AlN (aluminium nitride), Hf_Al–Mg_Al pair, charge +1, spin 1/2, about Cs symmetry, nucleus: N with 4 Al at 1.89 to 1.90 Å, 2.89 Å from the atom with the most spin, mean of 2 alike; r²SCAN on HSE06 geometries (remark: in a test radical the isotropic part was over 25% off the all-electron value); ¹⁴N isotropic hyperfine coupling constant: 3.68 MHz; ¹⁴N dipolar HFCC A_dip (A∥ = A_iso + 2A_dip): 3.50 MHz